Computed values

| crystal | symmetry | functional | F_vib(50 K) [meV per atom] | F_vib(100 K) [meV per atom] | F_vib(200 K) [meV per atom] | F_vib(298 K) [meV per atom] | F_vib(600 K) [meV per atom] | F_vib(1000 K) [meV per atom] |
|---|---|---|---|---|---|---|---|---|
| CaCd2Sb2 | P-3m1 | r²SCAN+rVV10 | 18 | 11 | -19 | -60 | -230 | -516 |
| MnC4N6 | P42/mnm | DFT (r2SCAN) | 118 | 115 | 104 | 86 | 0.0 | -162 |
| Ca-Ag-Bi compound CaAgBi | P63mc | r²SCAN+rVV10 | 18 | 11 | -19 | -60 | -230 | -516 |
| lanthanum nickel aluminum oxide La2NiAlO6 | C2/m | r²SCAN+U | 63 | 61 | 52 | 35 | -53 | -226 |
| BaSn2O2(OH)2 | P21/m | r²SCAN+rVV10 | 105 | 102 | 88 | 66 | -34 | -218 |
| titanium vanadium carbide Ti5VC6 | C2/m | DFT (r2SCAN) | 83 | 83 | 78 | 68 | 5 | -133 |
| lithium chromium sulfide LiCrS2 | P-3m1 | DFT (r2SCAN) | 47 | 46 | 36 | 17 | -83 | -273 |
| SrVHTeO6 | P21/c | DFT (r2SCAN) | 89 | 87 | 76 | 58 | -32 | -203 |
| RbNa2Au3As2 | R-3m | r²SCAN+rVV10 | 18 | 10 | -20 | -62 | -236 | -525 |
| AgCuSb2Se4 | C2 | r²SCAN+rVV10 | 19 | 11 | -18 | -59 | -228 | -513 |
| CaPdSeO6 | P312 | DFT (r2SCAN) | 76 | 75 | 69 | 56 | -19 | -171 |
| Sr2SnS3F2 | Pnma | DFT (r2SCAN) | 36 | 32 | 15 | -12 | -139 | -365 |